Calculations on MnTiCl6 (R-3) (+2.25% shear strain between [11-20] and [0001]) with DD-RSH-CAM yield a largest spin moment on one atom of 4.670 μB.

Calculations on Co5Ru4 (I4/mmm) (keeping the Co5Pt4 lattice) with DFT (PBEsol) yield a reflectance at 589 nm of 73.78 %, a refractive index at 589 nm of 2.998, an extinction coefficient at 589 nm of 5.455, a refractive index at 193 nm of 0.880 and an extinction coefficient at 193 nm of 2.161.

Calculations on Co2PtPd (P4/mmm) (-1% uniaxial strain along [001]) with r2SCAN meta-GGA yield a net magnetic moment of 1.2 μB/atom.

With SOGGA11, we obtain for MgIn2SiSn2 (Ibam) (keeping the MgIn2GaSn2 lattice) a density of states within about 0.4 eV of the Fermi level of 0.393 states/eV per atom.

With HSE06 hybrid DFT, we obtain for BaCoF6 (R-3m) a net magnetic moment of 0.6 μB/atom.

Calculations on LiAgSr2Te2F2 (P-4m2) with PET-MAD-S 1.6 (machine-learned potential) yield a bulk modulus of 48 GPa.

With MACE-MPA-0 (machine-learned potential), we obtain for Sr4O2TeSe (Amm2) a formation energy of -2.3 eV/atom.

Calculations on RbCoO6Cl (P312) with DFT (PBEsol) yield a volume of 13 Å³/atom.

With DFT-LDA, we obtain for Ag3SO4F (P-43m) ((001)-plane biaxial strain: -3.6%) a mean electron effective mass of 0.41 m_e.

With rSCAN, we obtain for Y4N3 (R-3m) (at 16 GPa) (remark: doubtful: the average over energy may be far from the value at the Fermi level itself, and can even change the other way) a density of states within about 0.2 eV of the Fermi level of 0.226 states/eV per atom.

With DFT (PBEsol), we obtain for FeCo6Ge (P-6m2) a density of states within about 0.2 eV of the Fermi level of 1.146 states/eV per atom, a spin polarisation near the Fermi level of -53.00 %, a largest spin moment on one atom of 2.395 μB, a magnetocrystalline anisotropy (positive for an easy axis) of -0.109 meV/atom, a magnetocrystalline anisotropy per volume (positive for an easy axis) of -1.636 MJ/m³ and an orbital moment of the most magnetic element of 0.053 μB.

Calculations on Hf4ZrMn5 (P4/mmm) with r2SCAN meta-GGA yield a volume of 18 Å³/atom.

Calculations on C10H4As2S2 (P2_1/c) with HSE06+D3(BJ) yield a volume of 12 Å³/atom.

With DFT-LDA, we obtain for a sheet of MgI2 a mean electron effective mass of 0.37 m_e.

Calculations on CuAlF5 (Immm) with LDA+U yield a largest spin moment on one atom of 0.828 μB.

Calculations on WIr (Cmmm) with AM05 yield a density of states within about 0.2 eV of the Fermi level of 0.725 states/eV per atom and a mean Fermi velocity of 4.096 10⁵ m/s.

Calculations on Li2ThBi2 (P-3m1) (at 2 GPa) with HSE06 hybrid DFT yield a change in volume of -4.458 %.

Calculations on MgS (magnesium sulfide) (R3m) with PET-OMat-S (machine-learned potential) yield a shear modulus (Hill average) of 19.02 GPa, a Young's modulus (Hill average) of 51.18 GPa, an elastic constant C11 of 82.80 GPa, an elastic constant C12 of 45.30 GPa, an elastic constant C13 of 39.37 GPa and an elastic constant C33 of 83.85 GPa.

With rev-vdW-DF2, we obtain for Fe3PtNi2 (Pmma) (remark: doubtful: it includes the strain energy of another functional's geometry) a formation energy of -0.1 eV/atom.

Calculations on RbAg3Cl6 (Cmmm) with WC yield a computed band gap of 0.0 eV.

Calculations on Sc2PtPdGa2 (P-6m2) (keeping the Ti2PtPdGa2 lattice) with HSE06 hybrid DFT yield a computed band gap of 0.0 eV.

Calculations on HgZn4S3Se2 (Imm2) with r2SCAN meta-GGA yield a volume of 22 Å³/atom.

With HSE03, we obtain for La2Rh4FeSb3 (P-4m2) a density of states within about 0.2 eV of the Fermi level of 0.393 states/eV per atom, a spin polarisation near the Fermi level of -30.87 % and a largest spin moment on one atom of 3.475 μB.

With PET-OMat-S (machine-learned potential), we obtain for B4P2AsSb (P3m1) a formation energy of 0.0 eV/atom.

Calculations on Ag2HgGeS4 (I-42m) with r2SCAN meta-GGA yield a mean electron effective mass of 0.11 m_e.

With r2SCAN meta-GGA, we obtain for Cr6GaGe (Pm-3) (+2.4% biaxial strain in (001), no Poisson relaxation) a mean distance to the nearest neighbour of 2.348 Å, a shortest distance from Ge to its first shell of neighbours of 2.558 Å and a longest distance from Ge to its first shell of neighbours of 2.589 Å.

With r2SCAN meta-GGA, we obtain for TiSiC2 (R3m) a lattice constant a of 3.186 Å, a lattice constant c of 63.89 Å, a density of 3.547 g/cm³ and a mean distance to the nearest neighbour of 1.938 Å.

With r2SCAN meta-GGA, we obtain for NbRuCoGa (F-43m) (on the lattice of NbRuCoAl) a mean distance to the nearest neighbour of 2.628 Å and a mean distance from the Ga site to its 8 nearest neighbours of 2.628 Å.

With r2SCAN meta-GGA, we obtain for NiBiF5 (C2/c) (udud magnetic order) a largest spin moment on one atom of 1.748 μB and an energy relative to the parallel start of -18.81 meV per Ni atom.

Calculations on Zr5TaRu8Ga2 (P2/m) ((100)-plane biaxial strain: +1.6%) with HSE06 hybrid DFT yield a volume of 16 Å³/atom.

Calculations on TiRuNiSi3 (Pm) with MACE-MPA-0 (machine-learned potential) (remark: without LO-TO splitting) yield a highest zone-center phonon frequency of 387 cm-1.

With PET-MAD-S 1.6+D3(BJ) (machine-learned potential), we obtain for Po2As2Se (R-3m) (remark: without LO-TO splitting) a highest zone-center phonon frequency of 181 cm-1.